Calculated properties

| compound | symmetry | system | functional | remark | result |
|---|---|---|---|---|---|
| BPSe$_4$ | I$\bar{4}$ | - | PET-OMat-S (machine-learned potential) | - | energy of formation -0.1 eV/atom |
| Ba$_2$IrO$_4$ (barium iridium oxide) | I4/mmm | - | hybrid DFT (HSE06) | doubtful: it includes the strain energy of another functional's geometry | energy of formation -1.9 eV/atom |
| intermetallic Mn$_2$PtNi$_9$ | Cmmm | - | SevenNet-l3i5 (machine-learned potential) | - | elastic Debye temperature 388.7 K |
| intermetallic Sr$_4$Ca$_3$Au$_2$ | C2/m | neutral strontium vacancy ($\mathrm{V_{Sr}}$) (15-fold site), 27 atoms/cell | DFT (r2SCAN) | - | mean outward shift of the defect site's first shell of neighbours 0.013 Å; largest shift of a host atom 0.157 Å |